monoclinic HfO2, interstitial Ta (Ta_i), net magnetization 0 μB (q = +3), 1 μB (q = +2) by HISS (remark: the spin is unsure; a lower electronic state was found; the host also self-traps holes; such barriers missed their lab check, and real ones can be far lower) -> Marcus hole-capture barrier, q = +2 2.21 eV